Calculated properties

Sr2CuO3 in Immm by derived from displacements and Berry phases for the dielectric response (r²SCAN+U) => ω_min of the polar optical modes 160 cm⁻¹
LuHfInN in P63mc by PBEsol => bulk modulus 128 GPa
Ba4Bi2Cd2O10(O2) in Cm, (001) surface plane by r2SCAN (remark: may be polar) => surface energy 0.8 J m⁻²
YMnFe4 in F-43m, (210) surface by r2SCAN => surface energy 1.8 J m⁻²